Computed values

* amorphous oxide of In and Ga in the atomic ratio 1:2, Ga atom (bonded to 5 O; to 4 O without the defect; 2.15 Å from the defect) at an O vacancy (charge +2; the missing O was bonded to 1 In and 2 Ga; nearest metals Ga at 2.1 Å, Ga at 2.4 Å, Ga at 2.8 Å, In at 3.2 Å and Ga at 3.4 Å): HSE06 on r²SCAN geometries (remark: such values missed their lab check; a learned potential made the glass; includes a lasting rearrangement of the glass) ⁷¹Ga C_Q 25.8 MHz
* wurtzite ZnO (P63mc), Tc on Zn's site, charge +1, spin 2, about Cs symmetry, nucleus: O with 3 Zn at 1.95 to 1.98 Å and 1 Tc at 2.19 Å, 2.19 Å from the atom with the most spin: hybrid DFT (HSE06) smallest-magnitude principal value of the ¹⁷O hyperfine tensor -17.5 MHz, intermediate-magnitude principal value of the ¹⁷O hyperfine tensor -20.1 MHz, ¹⁷O A-tensor eigenvalue of largest magnitude -25.4 MHz, core correction A_1c to the ¹⁷O Fermi-contact hyperfine coupling 3.93 MHz
* wurtzite GaN (P63mc), Al on Ga's site next to F on N's site, charge 0, atom: N with 1 Al at 1.85 Å and 3 Ga at 1.95 to 1.97 Å, 1.9 Å from the defect: HSE06 ΔSCF on r²SCAN geometries (remark: such values missed their lab check) N 1s core-electron binding energy shift (ΔCEBE) relative to the pristine lattice 0.07 eV
* MgZn7Se8 (F-43m), Pd on Zn's site, an ordered alloy, on the 4b site with 4 Se neighbours at a mean 2.47 Å: hybrid DFT (HSE06) emission bandwidth at room temperature for hole capture by a center of charge -1 0.26 eV
* Al-doped rutile TiO₂ with 2 Al replacing Ti and 1 O vacancy per 8 formula units, (110) film held at 50% of the full epitaxial strain for a SnO₂ substrate, most favorable configuration found, Cm (No. 8), ideal rutile coordinate system with a ≤ b: DFT (LDA) (remark: not checked against measurements; the film keeps a shear from its dopants' order) lattice constant a 4.505 Å, b-axis length 4.505 Å, c-axis lattice constant 3.060 Å
* a single Ta adatom at a B step (with a triangular microfacet) of Co(0001): transition-state theory on r²SCAN+rVV10 with RPBE's prefactor (remark: this method missed its lab check on barriers) per-path rate constant for hopping along the foot of the step at 25 °C 1.9e+07 s⁻¹, per-path rate constant for hopping along the foot of the step at 100 °C 1.8e+08 s⁻¹, per-path rate constant for hopping along the foot of the step at 250 °C 2.3e+09 s⁻¹, per-path rate constant for hopping along the foot of the step at 400 °C 9.7e+09 s⁻¹
* hydroxylated (1̄11) surface of monoclinic HfO₂ with 2.3 terminal and 2.3 bridging OH groups per nm², surface O atom (bonded to H and Hf, and to Ti of the adsorbate; accepting an H bond from O; 0.1 Å above the adsorbate-free surface's top heavy atom) beside intact adsorbed Ti(OiPr)4, at a coverage of 0.57/nm²: HSE06 ΔSCF on r²SCAN+rVV10 geometries (remark: its lab check passed, but had no case like this) O 1s BE (vs. E_vac of the adsorbate-free surface, one-point calibration to experiment) 536.57 eV, O 1s binding energy shift relative to the substrate peak 1.37 eV
* the aqueous cleavage of the Si-Ge bond of Si(OH)-Ge at a corner of a ten-atom cage cut from silicon and capped with H, as on a (111) face, with Si elsewhere (a cluster model of SiGe) by water, 3 further explicit waters, in pure water, direct path with no adduct: LC-ωPBE-D3(BJ)/SMD//B3LYP-D4 (remark: this method missed its lab check; in ωB97M-V/SMD it lies below a neighboring minimum, so is no barrier from that side) G_rel(TS1) for Si-O formation, Si-Ge scission and H transfer (T = 25 °C, separated reactants = 0) 72.5 kJ/mol
* a-In₂O₃, reaction In-O + NH3 → In-NH2 + H-O of one molecule with one In-O bond, reacting bond 2.15 Å, picked for a low product, attacked In CN(O) = 6, leaving O CN(In) = 4, angles to the bond 95°/103°/124°: r²SCAN on r²SCAN+rVV10 geometries (remark: the same calculation in r2SCAN+rVV10 missed its lab check on reaction energies; a learned potential made the glass; other bonds change too; the search is unsure in glasses with a metal) E(product) − E(empty glass) − E(free molecule) 0.42 eV
* SiH₃SiH₂* on Si-precovered Rh(211), 3.7 Si nm⁻², simulation cell of 1.07 nm² in the surface plane: optB88-vdW//rev-vdW-DF2 (remark: the same calculation in rev-vdW-DF2 missed its lab check on clean surfaces; a bond is so stretched that an adsorbate may be little more than its pieces; a pose with a barely broken bond is lower; an adsorbed state may be short-lived) reaction energy of formation from gaseous SiH₄ and gaseous H₂ -2.28 eV
* SiMe4 adsorbed on α-cristobalite SiO2(101) with 4.9 F per nm², undissociated, 0.61 molecules/nm²: HSE06-D3//r²SCAN+rVV10 (remark: not checked against measurements) adsorption energy E_ads (negative = exothermic) -0.39 eV
* rutile SnO₂, Ga incorporated on the Sn sublattice (GaSn), spin magnetic moments of 2 and 1 μB in charge states +1 and 0, respectively, metastable in charge state 0: DD-r²SCAN + one-dimensional multiphonon theory with HSE06 coupling (remark: from an extrapolated curve; other routes probably dominate; such values missed their lab check badly, and real capture can be far faster) electron capture cross-section σ_n at room temperature via direct multiphonon emission, defect charge q = +1 before capture 1.6e-23 cm²